Computed values

| Compound | Case | Method | Remark | Log10 of the uptake rate on TiN(100) over that on HfO2 (250 °C) | Log10 of the uptake rate on TiN(100) over that on HfO2 (400 °C) |
|---|---|---|---|---|---|
| bare TiN(100) versus amorphous HfO2 with 6.7 OH per nm² | initial uptake of MoO2Cl2 after the inhibitor acetylacetone (enol) (100 Pa; a layer with a one-molecule gap in each cell wherever it stays), precursor at 10 Pa | transition-state theory on r²SCAN+rVV10 (no better than guessing on published processes) | this method missed its lab check on sticking probabilities; first steps on ideal surfaces, not a film's selectivity; one patch of a glass that a learned potential made; this approach missed its lab check on selectivity; uptake on HfO2 is rough; uptake on TiN(100) is rough | 0.0 | 0.1 |